Simulation summary

MoIr<sub>3</sub> on a ZnO(000-1) substrate was studied in r2SCAN with HSE06 band edges (remark: this method failed its lab check), where its electron barrier equals -0.48 eV and its hole barrier equals 2.98 eV.
Within r2SCAN+rVV10 with HSE06 band edges, Pcca BiGaO3(001) on R-3c Ga2O3(01-12) is found to have a valence offset (film less substrate) of 2.54 eV and a conduction offset (film less substrate) of 0.85 eV.
Within dielectric-dependent PBE0, the Ga<sub>0.5</sub>Zr<sub>0.5</sub>O<sub>1.5</sub>N<sub>0.17</sub>/GaN interface (remark: a learned potential made the glass) is found to have a theoretical insulator gap of 5.137 eV.
Within r2SCAN+rVV10, a film of Zr(0001) on LaOCl(001) is found to have a spacing of 1.91 Å.
Within HSE06 + SOC, the In<sub>0.375</sub>Al<sub>0.4375</sub>Ga<sub>0.1875</sub>As<sub>0.4375</sub>Sb<sub>0.5625</sub>/In<sub>0.5625</sub>Ga<sub>0.4375</sub>As<sub>0.625</sub>Sb<sub>0.375</sub> heterojunction, (001) orientation, at the in-plane lattice constant of GaSb is found to have an electron barrier from the first layer into the second of -0.594 eV, a hole barrier from the first layer into the second of -0.117 eV, a theoretical first layer's gap of 0.903 eV and a theoretical second layer's gap of 0.192 eV.
NiSi<sub>2</sub> on a Si(110) substrate was studied in DFT-r2SCAN, where its interface energy equals 0.88 J/m².
Within r2SCAN+rVV10, Nb(110) on ZrO2(111) (baddeleyite structure) is found to have a spacing of 1.33 Å.
a film of monoclinic MoO<sub>2</sub>(10-1) on cubic ZnS(110) was studied in r2SCAN+rVV10 (remark: this method failed a lab check: work of separation), where its work of separation equals 0.22 J/m².
YIn3 on 4H-SiC(0001) was studied in DFT-r2SCAN, where its interface energy equals 1.33 J/m².
Within DFT-r2SCAN, TaIr on a GaN(0001) substrate is found to have an interface energy of 1.96 J/m².
Within r2SCAN+rVV10, a film of tetragonal ZnSiAs<sub>2</sub>(110) on cubic BaF<sub>2</sub>(110) is found to have a work of separation of 0.23 J/m², a shortest distance across of 2.79 Å and an interface dipole of 0.63 eV.
Within r2SCAN+rVV10, a film of hexagonal MoP(10-11) on rhombohedral KBiS<sub>2</sub>(10-14) (remark: this method failed a lab check: work of separation) is found to have a work of separation of 1.43 J/m².
Within r2SCAN+rVV10 with HSE06 band edges, tetragonal BaHCl(001) with a cubic HfO<sub>2</sub>(111) overlayer is found to have a valence offset (film less substrate) of -1.25 eV and a conduction offset (film less substrate) of -0.25 eV.
the cubic VH<sub>2</sub>(111)/orthorhombic SnWO<sub>4</sub>(100) interface was studied in r2SCAN+rVV10 with HSE06 band edges (remark: this method failed a lab check: a barrier's change between two metals on one substrate), where its electron barrier equals 0.14 eV and its hole barrier equals 1.63 eV.
Within HSE06 + SOC, the AlGaSb (Al content 62.5%)/AlSb heterojunction, (001) orientation, at the in-plane lattice constant of GaSb is found to have an electron barrier from the first layer into the second of -0.018 eV, a hole barrier from the first layer into the second of 0.173 eV, a theoretical first layer's gap of 1.302 eV and a theoretical second layer's gap of 1.456 eV.
a film of tetragonal AgInSe<sub>2</sub>(110) on cubic InP(110) was studied in r2SCAN+rVV10, where its work of separation equals 1.26 J/m², its shortest distance across equals 2.39 Å and its interface dipole equals 0.27 eV.
Within r2SCAN+rVV10, a film of Ir(111) on ZrC(001) is found to have a spacing of 2.22 Å.
a film of hexagonal WN(10-10) on tetragonal KGa<sub>3</sub>(112) was studied in r2SCAN+rVV10 (remark: this method failed a lab check: work of separation), where its work of separation equals 0.80 J/m².
Within a dielectric-dependent hybrid + SOC, K0.5Ag0.5NbO3/K0.5Ag0.5Ta0.5Nb0.5O3 on SrTiO3(001) is found to have a hole barrier from the first layer into the second of 0.098 eV, a theoretical first layer's gap of 2.588 eV and a theoretical second layer's gap of 2.999 eV.
a film of cubic CaF<sub>2</sub>(110) on orthorhombic CaTiO<sub>3</sub>(001) was studied in r2SCAN+rVV10, where its work of separation equals 1.02 J/m², its shortest distance across equals 2.26 Å and its interface dipole equals -0.66 eV.
Within DFT-r2SCAN, TiAl on a BeTe(110) substrate is found to have an interface energy of 0.46 J/m².
the Tm<sub>0.9</sub>Zn<sub>0.1</sub>O<sub>1.45</sub>/Ge interface was studied in r2SCAN with hybrid band edges (remark: a learned potential made the glass; this method failed its lab check; 4f levels left out), where its electron barrier equals 2.531 eV and its hole barrier equals 2.23 eV.
a film of Re(0001) on rutile-type SiO<sub>2</sub>(110) was studied in r2SCAN+rVV10 (remark: this method failed a lab check: a work of adhesion's change between two substrates), where its work of separation equals 1.30 J/m², its work of adhesion (at most twice the metal's surface energy) equals 1.30 J/m² and its contact angle equals 126 degrees.
Within r2SCAN+rVV10 with HSE06 band edges, tetragonal HgCdTe<sub>2</sub>(001) [zincblende (100)] with a tetragonal CaO<sub>2</sub>(001) overlayer is found to have a valence offset (film less substrate) of -1.40 eV and a conduction offset (film less substrate) of 3.28 eV.
Within r2SCAN+rVV10 with HSE06 band edges, orthorhombic GeSe(100) with a monoclinic La<sub>2</sub>Si<sub>2</sub>O<sub>7</sub>(001) overlayer is found to have a valence offset (film less substrate) of -2.56 eV and a conduction offset (film less substrate) of 3.06 eV.
Within r2SCAN+rVV10, P63/mmc La(0001) on Pmn21 Cu3PSe4(010) (remark: this method failed a lab check: work of separation) is found to have a work of separation of 6.00 J/m².
a film of orthorhombic AgCuS(010) on cubic RuS<sub>2</sub>(100) was studied in r2SCAN+rVV10, where its work of separation equals 1.07 J/m², its shortest distance across equals 2.18 Å and its interface dipole equals 0.95 eV.
Within r2SCAN+rVV10, P63/mmc Ti2AlN(0001) on P63/m Ba4Ta2O9(0001) (remark: this method failed a lab check: work of separation) is found to have a work of separation of 0.26 J/m².
Within r2SCAN+rVV10 with HSE06 band edges, tetragonal Sr<sub>4</sub>As<sub>2</sub>O(101) with an orthorhombic PbO(100) overlayer is found to have a valence offset (film less substrate) of -2.02 eV and a conduction offset (film less substrate) of -0.87 eV.
amorphous In2Si2O7 on GaSb was studied in dielectric-dependent PBE0 (remark: a learned potential made the glass; this method failed its lab check), where its theoretical insulator gap equals 5.193 eV.
1L-MoTeSe/1L-MoSe<sub>2</sub> was studied in r2SCAN+rVV10, where its binding energy equals 17.36 meV/Å², its spacing equals 3.521 Å and its interface dipole equals 0.034 eV.
Within r2SCAN+rVV10, a film of Pd(111) on Sc<sub>2</sub>Si<sub>2</sub>O<sub>7</sub>(110) is found to have a spacing of 2.03 Å.